Computed values

Crystal & Space group & Theory & Remark & Harmonic mean of the directional hole effective masses [m_e] \\
\hline
CNa$_4$S$_6$Si & C2 & PBEsol & doubtful & 1.576 \\